Simulation summary

1. film of CaTi2O4(001) on rhombohedral Al2O3(01-12): r²SCAN+rVV10 shortest distance across 1.85 Å, interface dipole 0.01 eV
2. Os3W gate on amorphous Al2O3: DFT (r2SCAN) (remark: a learned potential made the glass) work function of the parted electrode 4.678 eV, unrelaxed work of separation 2.053 J/m²
3. film of HfSiO4(110) on δ-NbN(100): r²SCAN+rVV10 (remark: this method missed its lab check) static permittivity of the film's bulk crystal along the normal 11.4, electronic permittivity of the film's bulk crystal along the normal 3.66
4. CoSi2 on top of Si(100), with segregated Ag: r²SCAN with HSE06 band edges (remark: this method failed its lab check) electron barrier 0.48 eV, hole barrier 0.64 eV